Simulation summary

compound & space group & system & method & result \\
\hline
TiCoGe & P31m, no. 157 & antimony replacing germanium (Sb$_{\mathrm{Ge}}$) (next to 6 Co and 3 Ti), on 1 of 9 sublattice sites & DFT (PBEsol) & a 6.109 Å; unit-cell parameter c 3.771 Å; average distance from the dopant site to its 9 nearest neighbors 2.598 Å; volume change per atom 2.200 % \\
Zr$_3$Ni$_4$Bi$_2$Sb$_2$ & I$\bar{4}$2m, no. 121 & - & HSE06 hybrid DFT & a 6.092 Å; unit-cell parameter c 12.16 Å; mass density 8.611 g/cm3; mean nearest-neighbor separation 2.607 Å; mean bond length at the Bi site for 8-fold coordination 2.868 Å \\
Sc$_5$ZrN$_6$ & C2/m, no. 12 & - & r2SCAN meta-GGA & a 5.523 Å; unit cell dimension b 9.569 Å; unit-cell parameter c 5.523 Å \\
Ba$_3$W$_2$O$_9$ & R$\bar{3}$c, no. 167 & zinc replacing tungsten (Zn$_{\mathrm{W}}$), on 1 of 4 sublattice sites & r2SCAN meta-GGA & a 10.25 Å; unit-cell parameter c 13.73 Å; average distance from the dopant site to its 3 nearest neighbors 1.935 Å; volume change per atom -0.161 % \\
La$_3$Pt$_3$Ge & P$\bar{1}$, no. 2 & - & DFT (PBEsol) & a 4.241 Å; unit cell dimension b 5.868 Å; unit-cell parameter c 14.09 Å \\
SnS2 & R-3m & Y substituting for Sn (site 1 of 2), 1 in 12 & r2SCAN+rVV10 & a 3.685 Å; unit-cell parameter c 53.21 Å; average distance from the dopant site to its 6 nearest neighbors 2.688 Å; volume change per atom 0.370 % \\
Sc$_6$Pd$_5$In & C2/m, no. 12 & - & r2SCAN meta-GGA & a 8.192 Å; unit cell dimension b 14.12 Å; unit-cell parameter c 4.715 Å \\
HfTaMn$_2$ & P4/mmm, no. 123 & - & r2SCAN meta-GGA & a 3.089 Å; unit-cell parameter c 6.210 Å \\